Calculated properties

In3GaAl3P7 (R3m, No. 160), Sn_In center (site 1 of 3), 1 in every 9 substituted by DFT-HSE06 -> energy of substitution 1.67 eV
Hg2ZnSTe2 (Cm), Se substituting for Te (site 2 of 4), 1 in 12 by r2SCAN+rVV10 -> energy of substitution -0.42 eV